Calculated properties

DFT-PBE run on monoclinic GeSi7Ta2W2 (Cm), substitutional As on the Si site (site 5 of 7), 3.57% As doping finished: density of states N(E) averaged over approximately EF ± 0.4 eV = 0.236 states/eV per atom
PET-OMat-S (machine-learned potential) run on monoclinic CaLa5 (C2/m) finished: bulk modulus = 22 GPa
DFT-PBE run on Pb4TeSSe2 (I4/mmm) (remark: doubtful: the gap is so narrow that the bands may be inverted) finished: effective mass of electrons = 0.13 m₀
PBE+D3(BJ) run on (11-20) trigonal Be2CdHgS4 surface (P3m1), 3.7 Å slab (remark: doubtful: it includes the strain energy of another functional's geometry) finished: γ_surf = 0.42 J m⁻²
r²SCAN+SOC run on orthorhombic CNTi2 (Pmmn), substitutional Pb on the Ti site (next to 2 C and 4 N), 12.5% Pb doping finished: density of states N(E) averaged over approximately EF ± 0.4 eV = 0.351 states/eV per atom
DFT-r2SCAN run on orthorhombic CdHg3Se2Te2 (Cmm2) finished: calculated gap between the highest occupied and lowest unoccupied levels = 0.000 eV
DFT-PBEsol run on monoclinic N8TaW7 (Pm), neutral W vacancy (site 2 of 7), vs. pure elements, 32 atoms/cell finished: E_f = -2.09 eV
PET-OMat-S (machine-learned potential) run on (001) orthorhombic CoFe surface (Imma), 11.9 Å slab finished: γ_surf = 2.27 J m⁻²